Simulation summary

We ran r2SCAN on the (100) surface of NdPtAl3 (I4mm) and found that its surface energy is 1.51 J/m2.